Calculated properties

corundum (Al₂O₃), Hg-for-Al substitution (Hg_Al), net spin 1 μB at charge 0 and 0 μB at charge -1
functional: HSE06
remark: such energies were too low in their lab check
classical (Franck-Condon) emission energy for radiative electron capture at charge 0: 5.02 eV
vertical electron photoionization energy of the defect in charge state -1: 7.35 eV
Eem for hole capture at q = -1 (vertical, if radiative): 0.76 eV
E_opt (vertical), hole photoionization to the valence band from charge 0: 3.10 eV